When Al3InP4 (#215) is calculated with SevenNet-0 (machine-learned potential), the formation energy from the elements is -0.54 eV atom⁻¹.

When Ta3AlSi2C5 (Cm) is calculated with RPBE, the formation energy from the elements is 0.09 eV atom⁻¹.

When TiSiGe (#43) is calculated with r²SCAN (remark: doubtful: it includes the strain energy of another functional's geometry), the formation energy from the elements is -0.44 eV atom⁻¹.

Experiment gives PbS (Fm-3m) a formation enthalpy of -98.3 kJ/mol (rocksalt, 300 K). We ran LDA on B1 PbS and found that its formation energy from the elements is -0.62 eV atom⁻¹.

We ran r²SCAN on Ga3As2Sb (I-4m2) (remark: doubtful: it includes the strain energy of another functional's geometry) and found that its formation energy from the elements is -0.35 eV atom⁻¹.

Experiment gives SiC (P63mc) a formation enthalpy of -66.6 kJ/mol, or -0.345 eV/atom (4H). When 4H-SiC (#186) is calculated with LDA (remark: doubtful: it includes the strain energy of another functional's geometry), the formation energy from the elements is -0.28 eV atom⁻¹.

We ran vdW-DF-cx on AlBNSb (#156) (remark: doubtful: it includes the strain energy of another functional's geometry) and found that its formation energy from the elements is -0.24 eV atom⁻¹.

We ran PBEsol on Ca2CuO2Cl2 (#139) and found that its formation energy from the elements is -2.14 eV atom⁻¹.

We ran PBE on BaSeS (#9) and found that its formation energy from the elements is -1.40 eV atom⁻¹.

When LiAlS2 (R3m) is calculated with PBE, the formation energy from the elements is -1.15 eV atom⁻¹.

When PdTiMoS6 (#8) is calculated with PBE+D3(BJ), the formation energy from the elements is -0.81 eV atom⁻¹.

In experiments on ZrO2 (phase not stated), the formation enthalpy is -1100.6 kJ/mol (298 K). When ZrO2 (#29) is calculated with MACE-MPA-0 (machine-learned potential), the formation energy from the elements is -3.51 eV atom⁻¹.

As measured, SbSI (phase not stated) has a formation enthalpy of -25.4 kcal/mol (vapour pressure measurement). We ran PET-OMat-S+D3(BJ) (machine-learned potential) on SbSI (Pnma) and found that its formation energy from the elements is -0.55 eV atom⁻¹.

We ran MACE-MPA-0 (machine-learned potential) on KBiO3 (R-3c) and found that its formation energy from the elements is -1.25 eV atom⁻¹.

When LiSbSn2O6 (#146) is calculated with PBE, the formation energy from the elements is -1.53 eV atom⁻¹.

We ran PBE on Cd2Zn5O7 (#160) and found that its formation energy from the elements is -1.26 eV atom⁻¹.

When BaCaSi4 (#20) is calculated with BLYP (remark: doubtful: it includes the strain energy of another functional's geometry), the formation energy from the elements is -0.24 eV atom⁻¹.

When ZrV2CN2 (P3m1) is calculated with r²SCAN, the formation energy from the elements is -1.08 eV atom⁻¹.

When In4As3Sb (#121) is calculated with r²SCAN (remark: doubtful: it includes the strain energy of another functional's geometry), the formation energy from the elements is -0.35 eV atom⁻¹.

When InGa3Sb4 (#215) is calculated with LDA, the formation energy from the elements is -0.10 eV atom⁻¹.

When Hf2Sn2SeS7 (#1) is calculated with PBE, the formation energy from the elements is -0.81 eV atom⁻¹.

When LaScNb2O8 (#82) is calculated with PBEsol, the formation energy from the elements is -3.17 eV atom⁻¹.

We ran LDA on Ga2TeSe (#160) (remark: doubtful: it includes the strain energy of another functional's geometry) and found that its formation energy from the elements is -0.42 eV atom⁻¹.

We ran RPBE on TaMoN2 (P-3m1) (remark: doubtful: it includes the strain energy of another functional's geometry) and found that its formation energy from the elements is -0.49 eV atom⁻¹.